Calculations on gaseous PO2I (name: iododioxophosphorus) with G0W0@ωB97X-D3(BJ)//ωB97X-D3(BJ) yield a binding energy of occupied level 7, counted from the highest, with levels of like energy grouped of 15.3 eV, a binding energy of occupied level 8, counted from the highest, with levels of like energy grouped of 15.7 eV and a binding energy of occupied level 9, counted from the highest, with levels of like energy grouped of 18.2 eV.